Computed values

crystal, symmetry, system, method, remark, principal ²⁹Si hyperfine value (smallest in size) [MHz], principal ²⁹Si hyperfine value (middle in size) [MHz], principal ²⁹Si hyperfine value (largest in size) [MHz]
diamond cubic elemental silicon, Fd-3m, "Cu at a substitutional site, charge 0, spin 1/2, about Cs symmetry, nucleus: Si with 4 Si at 2.36 to 2.37 Å, 4.46 Å from the atom with the most spin, mean of 2 alike", HSE06, "not the lowest state that a search found; not HSE06's ground state; may be spin-contaminated; sensitive to the k-mesh; rough, as it's sensitive to the k-mesh; the isotropic part lacks core polarization", -8.02, -8.76, -19.8
4H-carborundum, P63mc, "H–O defect pair (H_i–O_C), 4H polytype, charge 0, spin 1/2, on the quasi-cubic site of C, about C1 symmetry, nucleus: Si with 4 C at 1.88 to 1.89 Å, 3.05 Å from the atom with the most spin", HSE06, "this charge is never the stable one; rough, as it's sensitive to the k-mesh; the isotropic part lacks core polarization", -30.1, -30.6, -32.4
zinc-blende SiGe, -, "Si vacancy defect, an ordered alloy, charge -1, spin 3/2, about Td symmetry, nucleus: Si with 4 Ge at 2.40 to 2.41 Å, 6.17 Å from the atom with the most spin, mean of 12 alike", HSE06, the isotropic part lacks core polarization, -2.67, -2.76, -4.90
α-quartz silicon(IV) oxide, -, "Ge–C defect pair (Ge_Si–C_Si), charge +1, spin 1/2, about C1 symmetry, nucleus: Si with 4 O at 1.61 to 1.62 Å, 3.49 Å from the atom with the most spin", HSE06, the isotropic part lacks core polarization, 0.98, 2.27, 2.39
beta-trisilicon tetranitride, P63/m, "vacancy–Mg defect pair (Vac_N–Mg_Si), charge -2, spin 1/2, on the N site with 3 Si at a mean 1.73 Å, about Cs symmetry, nucleus: Si with 3 N at 1.78 Å, with the most spin", HSE06, the isotropic part lacks core polarization, -810, -811, -910